We ran MACE-MPA-0 (machine-learned potential) on a Hg substitutional on In in hexagonal Ti6MnIn2 (space group P-62m) (1/6 substitution) and found that its substitutional energy is 0.21 eV.
We ran vdW-DF2 on a neutral Si antisite on the Ir site in tetragonal LaIrSiP (space group P4/nmm) (32-site supercell) and found that its mean density of states in a window of roughly ±0.4 eV centred on E_F is 0.352 states/eV per atom.
When a (100) slab of monoclinic strontium orthovanadate (Sr3V2O8) (space group C2) (8.7 Å slab) is calculated with PBEsol, the surface energy is 0.70 J m-2.
We ran r2SCAN+D3(BJ) on Al2Se3 (space group P3m1) and found that its lattice constant a is 3.745 Å and its lattice parameter c is 9.403 Å.